DFT results

crystal, space group, system, theory, remark, result
H-terminated Si(110), -, "reaction GaCH3(g) + H* → GaH(CH3)* (insertion in a surface bond) at a surface Si atom, 1.25 nm² supercell", r²SCAN+rVV10, not checked against measurements, energy barrier relative to the adsorbed reactants 0.43 eV; ΔETS (vs. separated reactants) 0.10 eV; ΔE‡_rev 1.45 eV; overall activation energy (maximum energy increase from any state to any later state) 0.43 eV
clean Ge(100)-p(2×2) with buckled dimers, -, "SiH4 adsorbed, 1.28 nm² supercell, gas pressure 10 Pa", transition-state theory on rev-vdW-DF2//r²SCAN+rVV10, this method missed its lab check on desorption, "log10 of the fractional coverage of physisorbed or chemisorbed intact molecules in equilibrium with the gas at 250 °C, not counting reactions -7.9"
bare RuAl (110) substrate, -, "S atom (in FS; bonded to F, and to 2 Ru of the surface) of reacted SF4 (split into FS (on Ru), F (on Al) and 2 × F (on Al and Ru)), adsorbate coverage of 1.00 per nm²", RPBE ΔSCF on r²SCAN+rVV10 geometries, not checked against measurements; other products may be lower, shift in S 2p3/2 core ionisation energy (binding energy plus adsorbate-free surface work function) relative to sulfur attached to 4 F in SF4 gas -9.39 eV
CHNH* → CNH* + H* on the Mo/N-terminated β-Mo2N(001) surface, -, -, r²SCAN+rVV10//rev-vdW-DF2, not checked against measurements; the program warned about an electronic state, reaction energy with each species adsorbed separately 0.10 eV
Cu2Al3, P-3m1, 0.2 at% Al above stoichiometry, r²SCAN + transition-state theory with r²SCAN vibrations, this method missed its lab check on diffusion in compounds; a lower path may exist, "activation energy for net-transport (non-tracer) diffusion of Al in the basal plane at 300 °C 1.39 eV; log10 D of Al (D in cm²/s, net transport, not tracer) at 100 °C, perpendicular to the c axis -20.2; log10 D of Al (D in cm²/s, net transport, not tracer) at 300 °C, perpendicular to the c axis -13.4; log10 D of Al (D in cm²/s, net transport, not tracer) at 400 °C, perpendicular to the c axis -11.6; pre-exponential factor of the net-transport (non-tracer) diffusion coefficient of Al in the basal plane 0.07 cm²/s; ΔV* for Al diffusion ⊥ c (net transport, not tracer) 1.03 atomic volumes"
amorphous Al2O3 with 7.2 OH per nm², -, "MoO2Cl2 adsorbed on a full inhibitor layer of (diethylamino)trimethylsilane (bound by SiMe3(NEt2) + H* → SiC3H9* + C4H11N; 2.7 per nm²), less one molecule per cell,, 1.11 nm² cell", transition-state theory on r²SCAN+rVV10, not checked against measurements; one patch of a glass that a learned potential made; the slab has a lower form; with estimated vibrations, "Arrhenius Ea for molecular desorption at 400 °C 1.24 eV; log10 of the prefactor of molecular desorption in s⁻¹ at 400 °C 17.8; lg(k_des/s⁻¹), molecular desorption, T = 250 °C 5.8; lg(k_des/s⁻¹), molecular desorption, T = 400 °C 8.5; lg(k_des/s⁻¹), molecular desorption, T = 550 °C 10.2"
amorphous InGaZnO4, -, "O atom (bonded to 2 In, 1 Ga and 1 Zn; 3.68 Å from the defect) at an O vacancy (charge +2; the missing O was bonded to 1 Ga and 3 Zn; nearest metals Zn at 2.1 Å, Zn at 2.1 Å, Ga at 2.1 Å, Zn at 2.3 Å and Ga at 3.1 Å)", HSE06 on r²SCAN geometries, such values missed their lab check; a learned potential made the glass, oxygen-17 quadrupolar coupling C_Q -3.28 MHz
molybdenum at the Σ5 [001](210) symmetrical tilt grain boundary in fcc rhodium, -, 1.24 solute atoms/nm², r2SCAN meta-GGA, this method missed its lab check, energy change on moving the solute from its most stable bulk Rh site to the most stable segregation site (negative if bound) -0.07 eV
"SiOCH model surface of methylated a-SiO2 (2.8 Si-CH3/nm², 1.4 OH/nm²)", -, "RuO4 adsorbed on a full inhibitor layer of HCOOH (bound by HCOOH + OH* → CHO2* + H2O; 1.4 per nm²), less one molecule per cell,, 1.45 nm² supercell", r²SCAN+rVV10, not checked against measurements; one patch of a glass that a learned potential made; the slab may have a lower form, molecular ΔE_ads (negative for binding) -0.58 eV
β-Si3N4, -, "Fe interstitial, charge 0, spin 1, about S6 symmetry, nucleus: Si with 4 N at 1.73 to 1.74 Å, 4.53 Å from the atom with the most spin, mean of 6 alike", HSE06 hybrid DFT, the isotropic part lacks core polarization, isotropic part of the ²⁹Si hyperfine tensor 0.78 MHz; ²⁹Si anisotropic hyperfine parameter b (with A∥ = a + 2b) -0.24 MHz
isolated neutral Li–Sr diatomic system, -, "lowest state found, V(r)/(Z_1Z_2e²/4πε_0r)", scalar-relativistic r²SCAN, not checked against measurements, screening function at r = 1.4 Å 0.00769; screening function at r = 1.5 Å 0.00608; screening function at r = 1.6 Å 0.00492; screening function at r = 1.8 Å 0.00348; screening function at r = 2 Å 0.00248; screening function at r = 2.2 Å 0.00172
ferroelectric Pca2_1 Hf0.5Zr0.5O2(001) film sandwiched between Ti-terminated TiN(111) electrodes under short-circuit conditions, -, "8 cation planes thick, ordered alloy, rock-salt TiN strained to fit the film, abrupt single-domain model, polarization counted from cubic fluorite, with 1/6 O added for each outermost cation at its top interface, polarized toward the top interface, planes counted from the interface that the polarization points away from", r²SCAN+rVV10, not checked against measurements, "avg. cation Bader charge, cation plane no. 1 2.20 e; avg. cation Bader charge, cation plane no. 2 2.67 e; avg. cation Bader charge, cation plane no. 3 2.67 e; avg. cation Bader charge, cation plane no. 4 2.67 e; avg. cation Bader charge, cation plane no. 5 2.67 e; avg. cation Bader charge, cation plane no. 6 2.64 e"
tungstenite (WS2), P63/mmc, La substitutional on W, HSE06 hybrid DFT, not converged with the cell's size; less sure for a partly filled d or f shell; a charge may not be stable; not checked against measurements, transition level ε(2-/3-) measured from the VBM 1.49 eV; transition level ε(2-/3-) measured down from the CBM 0.10 eV
[Sn(C6H4O2)(OH)2]2− in water, -, "distorted seesaw, singlet, ligand bound by 2 phenolic O; ligand, in any protonation state: catecholate", B3LYP-D4/C-PCM with no outer waters, -, shortest bond length from Sn to the ligand's phenolic O 2.181 Å; longest bond length from Sn to the ligand's phenolic O 2.423 Å; shortest distance from Sn to a coordinated hydroxide oxygen 2.143 Å; d_max(Sn–OH) 2.230 Å
ordered Hf0.5Zr0.5O2, Pc, "Ti substitutional on Hf, polar orthorhombic phase, Hf and Zr in alternate (001) planes, charge -1, spin 1/2, about C1 symmetry, nucleus: Hf with 7 O at 2.04 to 2.30 Å, 3.75 Å from the atom with the most spin", HSE06 hybrid DFT, hardly checked against measurements for such a metal; the isotropic part lacks core polarization, ¹⁷⁷Hf principal hyperfine coupling constant (smallest in magnitude) 1.03 MHz; ¹⁷⁷Hf HFC principal value Aii (second largest in magnitude) 1.08 MHz; ¹⁷⁷Hf principal hyperfine coupling constant (largest in magnitude) 1.50 MHz
the aqueous equilibrium [AsO2(OH)2]⁻ + H2O2 ⇌ [AsO2(HO2)(OH)]⁻ + H2O, -, "ligand, in any protonation state: peroxide", PBE0-D3(BJ)/SMD//B3LYP-D4 with 12 explicit outer waters, "not checked against measurements, and ωB97M-V/SMD's mean absolute error on binding constants is 1.8 log units", log K at 25 °C -3.0
"sphalerite-type ZnS(110) with a 2:1 mix of molecular and dissociated (SH + H) H2S, totaling one molecule per surface Zn", -, "band of the wag of SH2 bonded to Zn (the lower in wavenumber of 2 such; 3 modes per cell), cell area 1.2 nm²", GGA-PBEsol, -, intensity-weighted centroid of the harmonic frequencies 527 1/cm
"amorphous mixed oxide of indium, gallium and zinc in the atomic proportions 1:1:2", -, "H atom (neighbours Zn at 1.68 Å (which has 3 O), Zn at 1.77 Å (3 O), In at 2.25 Å (4 O); nearest O at 2.73 and 2.90 Å) at an O vacancy holding one H (charge +1; as H on metal; the missing O was bonded to 1 In, 1 Ga and 2 Zn; nearest metals Zn at 2.0 Å, Zn at 2.0 Å, In at 2.2 Å, Ga at 2.5 Å and Zn at 3.4 Å)", r2SCAN meta-GGA, "such values missed their lab check, which had only other elements; a learned potential made the glass", ²H NMR quadrupolar coupling parameter C_Q -0.040 MHz; ηQ 0.57
unsupported 12-cation-layer HfO2 (011) slab cleaved from the centrosymmetric orthorhombic Pbcn phase, -, "pristine surface, indexed using lattice parameters 4.9, 5.7 and 5.2 Å", one-shot HSE06 on r²SCAN+rVV10 orbitals and geometries, not checked against measurements, surface energy per unit area (mean of both faces) 1.70 J m-2; E_rel (reference: bulk monoclinic P21/c) 400.9 meV per cation; E_rel of the parent crystal (reference: bulk monoclinic P21/c) 65.4 meV per cation
the gas-phase addition MoO2(acac)2 + H2 → Mo(acac)2(OH)2, -, acac: acetylacetonate, transition-state theory with Eckart tunneling on r²SCAN-D4//ωB97X-D3(BJ), "not checked against measurements; needs a change of spin, so may be far slower; may be far slower at low pressure; a path in another spin may be far faster", log10(k∞/cm³ molecule⁻¹ s⁻¹) at 100 °C on the singlet surface -34.3; log10(k∞/cm³ molecule⁻¹ s⁻¹) at 200 °C on the singlet surface -30.3; log10(k∞/cm³ molecule⁻¹ s⁻¹) at 300 °C on the singlet surface -27.4; log10(k∞/cm³ molecule⁻¹ s⁻¹) at 400 °C on the singlet surface -25.3
"amorphous mixed oxide of indium, gallium and zinc in the atomic proportions 1:3:6", -, "O atom (bonded to 4 Zn at 1.98 to 2.35 Å), defect-free quenched configuration #3", LAK on r²SCAN geometries, "such values missed their lab check; a learned potential made the glass; the sign means little, as η is near 1", oxygen-17 quadrupolar coupling C_Q 2.46 MHz
Ru, P63/mmc, "In solute atom at the (0001) surface, indium replacing a surface-layer ruthenium atom at the foot of a close-packed B step with a triangular microfacet, one solute per 8.1 Å of step, on unreconstructed vicinal (01-19) with terraces of mean width 10.5 Å separated by alternating A and B steps", GGA-PBEsol, -, vertical distance above the unrelaxed step edge -1.88 Å; lateral position relative to the bulk-terminated step edge (lower-terrace side positive) 0.95 Å; nearest In–Ru separation 2.68 Å
zinc blende AlN with Mg on 8.33% of the cation sites and Ta on 4.17% of the cation sites, -, "stress-free, one quasi-random Al42Mg4Ta2N48 cell", r²SCAN+rVV10, -, effective coordination number of nitrogen 3.9; mean bond length at N sites 1.903 Å
CaF2, Fm-3m, "N interstitial, at the chemical-potential limit giving the lowest formation energy, Δμ(N) = -1.03 eV (elemental reference)", r²SCAN with HSE06 band edges, a lower state may be missing; not checked against measurements, formation energy E_f of the defect with charge +2 for a Fermi level at the top of the valence band 2.37 eV; formation energy E_f of the defect with charge +1 for a Fermi level at the top of the valence band 4.07 eV; formation energy E_f of the defect with charge 0 for a Fermi level at the top of the valence band 7.87 eV; formation energy E_f of the defect with charge -1 for a Fermi level at the top of the valence band 12.65 eV; formation energy E_f of the defect with charge -2 for a Fermi level at the top of the valence band 18.80 eV; defect formation energy with EF halfway between the VBM and CBM 7.87 eV